Computed values

the gas-phase ligand exchange WF6 + AlI3 → WF5I + AlFI2 was studied in ωB97M-V//ωB97X-D3(BJ) (ωB97X-V for some structures), where its κ_Eckart (highest TS, 100 °C) equals 1, its κ_Eckart (highest TS, 200 °C) equals 1, its κ_Eckart (highest TS, 300 °C) equals 1 and its κ_Eckart (highest TS, 400 °C) equals 1.
the reaction of SiBr4 with N2H4 to form SiBr3NHNH2 and HBr in the gas phase was studied in ωB97M-V//ωB97X-D3(BJ), where its κ_Eckart (highest TS, 100 °C) equals 1, its κ_Eckart (highest TS, 200 °C) equals 1, its κ_Eckart (highest TS, 300 °C) equals 1 and its κ_Eckart (highest TS, 400 °C) equals 1.